At the PBEsol on r2SCAN+rVV10 geometries level, a vacuum-separated ZrO2 (111) slab containing 5 cation planes and constructed from the non-centrosymmetric orthorhombic structure (space group Pca2_1) (top and bottom surfaces each losing 1 O per 46 Å² cell and gaining 2 F per O lost, polar direction c) (remark: not checked against measurements; includes the effect of the field from its faces' net charge; it may have no barrier to the lower form; only metastable) shows an excess energy per surface area (mean of both faces, relative to the crystal and free HF and H2O at 0 K) of 0.525 J/m², an energy relative to the bulk monoclinic (P21/c) phase and free HF and H2O at 0 K of 202.3 meV per cation and an energy change from the bare film (per O replaced by 2 F, taking up HF and giving off H2O, negative if favorable) of -2.187 eV.

According to r2SCAN-D4//ωB97X-D3(BJ), the gas-phase dissociative ionization e⁻ + MgCpH → MgCp + H⁺ + 2 e⁻ (remark: not checked against measurements) has a thermochemical threshold energy at 0 K of 16.50 eV.

According to RPBE//rev-vdW-DF2, the loss of one H atom from adsorbed SiHCl to the Mo(110) surface, leaving SiCl* and H* (remark: not checked against measurements) has a reaction energy (each species adsorbed separately) of -0.46 eV.

According to PBE0-D3(BJ), gaseous HiPr-amd (HiPr-amd: N,N'-diisopropylacetamidine) has a dipole moment of 2.30 D, a HOMO energy of -6.11 eV, a calculated HOMO-LUMO gap of 5.83 eV, a zero-point energy of 669.3 kJ/mol and a standard entropy at 298 K of 468 J/(mol K).